PBEsol+DMFT predicts that Co5Si (P4/mmm) has a max. long-lived d moment (PM state) of 0.997 μ_B, a maximum short-time (τ = 0) d-shell moment of 1.675 μ_B and a ratio of the quasiparticle effective mass to the band mass of 2.453.

PBEsol+DMFT predicts that the (10-10) face of NaTl2CrCl6 (P-3m1) (6.0 Å film) has a max. long-lived d moment (PM state) of 3.055 μ_B and a maximum short-time (τ = 0) d-shell moment of 3.213 μ_B.

PBEsol+DMFT gives the (010) surface of NaNiO2 (P21/c) (9.0 Å film) a max. long-lived d moment (PM state) of 1.806 μ_B and a maximum short-time (τ = 0) d-shell moment of 1.874 μ_B.

PBEsol+DMFT predicts that a neutral F monovacancy (site 1 of 5) in NaHf2VF11 (C2/m) (30-atom cell) has a max. long-lived d moment (PM state) of 2.971 μ_B and a maximum short-time (τ = 0) d-shell moment of 3.004 μ_B.

PBEsol+DMFT gives the (100) face of Ni2SeTe2 (P-1) (10.9 Å film) a max. long-lived d moment (PM state) of 0.120 μ_B, a maximum short-time (τ = 0) d-shell moment of 1.026 μ_B and a ratio of the quasiparticle effective mass to the band mass of 1.240.

PBEsol+DMFT gives the (11-20) face of TaFeB4 (P6/mmm) (7.7 Å film) a max. long-lived d moment (PM state) of 0.866 μ_B, a maximum short-time (τ = 0) d-shell moment of 1.852 μ_B and a ratio of the quasiparticle effective mass to the band mass of 1.769.

PBEsol+DMFT gives Ti substituting for Zr in MnFeZrSi2 (I-4m2) (1 in 5) a max. long-lived d moment (PM state) of 2.625 μ_B and a maximum short-time (τ = 0) d-shell moment of 2.989 μ_B.

PBEsol+DMFT gives Ti substituting for Cr (site 2 of 2) in CaCr2Se4 (P2/m) (1 in 8) a max. long-lived d moment (PM state) of 3.260 μ_B and a maximum short-time (τ = 0) d-shell moment of 3.460 μ_B.